DFT results

When MoF3 [R-3c] is calculated with r2SCAN+U, the net spin moment is 0.00 μB per atom.

We ran r2SCAN on intermetallic ZnGa₆Al₂ [P6̄m2] and found that its colour parameter L* is 98, its CIELAB red-green coordinate a* is 0.00, its b* is 0.00 and its chroma in the CIE L*a*b* colour space is 0.00.

We ran HSE06 on the lithium thallium neptunium selenide Li₂Tl₂NpSe₄ [C2/m] and found that its computed VBM–CBM gap is 1.58 eV.

We ran r2SCAN on the titanium rhodium nitride Ti₃RhN [Cmcm] and found that its C11 is 392 GPa, its C12 is 129 GPa, its C13 is 95.6 GPa, its C22 is 304 GPa, its C23 is 156 GPa and its C33 is 349 GPa.